Ni8As2P in C2/m was studied in r2SCAN+rVV10, where its mean density of states in a window of roughly ±0.4 eV centred on EF equals 0.534 states/eV per atom.

Sr2Ni3Ag4 intermetallic in Fmmm was studied in MACE-MPA-0 (machine-learned potential) (remark: without LO-TO splitting), where its top zone-centre optical mode equals 153 cm^-1.